[HISS+SOC] ordered NaBr0.2I0.8(110) slab (I4/mmm), 12.7 Å film: calculated energy gap = 4.8 eV
[HSEsol] Ti3W3Al2(10-10) slab (R32), 10.2 Å film: calculated energy gap = 0.0 eV
[HISS] BaAl2S4, (100) film, about 8 Å thick (on the ordered crystal's own axes), with Se for the outermost S: calculated energy gap = 4.6 eV
[DFT-LDA] La4CoCl5 (C2/m) (remark: doubtful: the gap is so narrow that the bands may be crossed or inverted): calculated energy gap = 0.0 eV